Zr on C's site in C (space group Fd-3m) was studied in DFT-r2SCAN, where its d_min(Zr–C), q = +1 equals 1.88 Å, its Zr displacement from the ideal lattice site, charge state +1 equals 0.43 Å, its d_min(Zr–C), q = 0 equals 1.87 Å, its Zr displacement from the ideal lattice site, charge state 0 equals 0.45 Å, its d_min(Zr–C), q = -1 equals 1.89 Å and its Zr displacement from the ideal lattice site, charge state -1 equals 0.09 Å.